At the transition-state theory on r²SCAN+rVV10 level, MoO2Cl2 adsorbed on a full inhibitor layer of bis(dimethylamino)dimethylsilane (bound by SiMe2(NMe2)2 + H* → SiC4H12N* + C2H7N; 1.7 per nm²) on OH-terminated amorphous HfO2 (6.7 OH nm⁻²) (simulation cell cross-section 1.19 nm²) (remark: not checked against measurements; one patch of a glass that a learned potential made; with estimated vibrations) shows an activation energy of non-dissociative desorption at 400 °C (Arrhenius) of 1.63 eV, a log10 of the attempt frequency for molecular desorption in s⁻¹ at 400 °C of 17.9, a log10 of the molecular desorption rate constant in s⁻¹ at 250 °C of 2.2, a log10 of the molecular desorption rate constant in s⁻¹ at 400 °C of 5.8 and a log10 of the molecular desorption rate constant in s⁻¹ at 550 °C of 8.0. According to transition-state theory on rev-vdW-DF2//r²SCAN+rVV10, the reaction O-[C5H10F3Si]* + Ru(EtCp)2 → O-Ru(EtCp)* + [C5H10F3Si]EtCp (Ru(EtCp)2 = bis(ethylcyclopentadienyl)ruthenium) at a full inhibitor layer of (dimethylamino)dimethyl(3,3,3-trifluoropropyl)silane (bound by SiMe2(C2H4CF3)(NMe2) + H* → SiC5H10F3* + C2H7N; 2.1 per nm²) on amorphous SiO2 with 4.1 OH per nm² (1.45 nm² cell, gas at 10 Pa) (remark: not checked against measurements; a higher saddle may lie on the way; one patch of a glass that a learned potential made; the slab has a lower form; with estimated vibrations) has a log₁₀ of the net reaction rate per surface site (s⁻¹) at 150 °C, side reactions ignored of -38.4, a log₁₀ of the net reaction rate per surface site (s⁻¹) at 250 °C, side reactions ignored of -30.8 and a log₁₀ of the net reaction rate per surface site (s⁻¹) at 350 °C, side reactions ignored of -26.3. At the transition-state theory on optB88-vdW//r²SCAN+rVV10 level, the reaction [C4H9S]* + MoCl5 → Cl* + [C4H9S]MoCl4 at a full inhibitor layer of butanethiol (bound by BuSH → C4H9S* + ½ H2; 5.9 per nm²), less one molecule per cell, on clean Cu(100) surface (in-plane cell area 1.01 nm², pressure of the gas 10 Pa) (remark: not checked against measurements; from a constrained structure, not a true saddle; the adsorbed precursor is ionized, so this holds only at about one per cell; the reference layer relaxed to a lower form; the top may be a constrained point on the way into the layer; with estimated vibrations) shows an Arrhenius activation energy of the reaction from the adsorbed state at 400 °C of 0.50 eV and a log k (base 10, k in s⁻¹) for the surface reaction from the adsorbed state at 400 °C of 8.4. According to r²SCAN+rVV10, tricarbonyl(trimethylenemethane)ruthenium adsorbed on a full inhibitor layer of (tert-butyl)(dimethylamino)dimethylsilane (bound by SiMe2(tBu)(NMe2) → SiC8H20N* + ½ H2; 1.9 per nm²), less one molecule per cell, on clean Ru(0001) surface (simulation cell cross-section 1.57 nm²) has a nearest molecule-to-surface Ru-Ru distance of 2.59 Å, a shortest carbon–ruthenium distance, from the molecule to the surface of 2.00 Å, a h(Ru) of the precursor above the uppermost heavy atom of the unperturbed layer of -3.5 Å and a net QTAIM (Bader) charge of the adsorbed species of -1.54 e.